DFT results

We ran HISS on a Ga vacancy near the SiO2/Al0.25Ga0.75N interface, polar faces (1.2-Å depth in Al0.25Ga0.75N relative to interface 2, (000-1) (N-polar) Al0.25Ga0.75N face adjoining SiO2, bonded to 4 N atoms) (remark: one site in one model; the defect moves or rebonds away from this site; not converged with the cell's size; an unsure charge correction; the same calculation in HSE06 missed its lab check) and found that its transition level above valence band of Al0.25Ga0.75N (-2/-3) is 2.67 eV.

We ran HSE06 on near-interface Al vacancy in Al2O3/Al0.25Ga0.75N(0001) (3.4 Å into Al0.25Ga0.75N from interface 1, Ga-polarity (0001) face of Al0.25Ga0.75N touching Al2O3, 4 bonds to N) (remark: one site in one model; a metastable level; the defect moves or rebonds away from this site; a broken-symmetry spin state; this method missed its lab check) and found that its transition level above valence band of Al0.25Ga0.75N (+2/+1) is 0.74 eV, its transition level below conduction band of Al0.25Ga0.75N (+2/+1) is 2.98 eV, its transition level above valence band of amorphous Al2O3 (+2/+1) is 0.95 eV and its transition level below conduction band of amorphous Al2O3 (+2/+1) is 4.49 eV.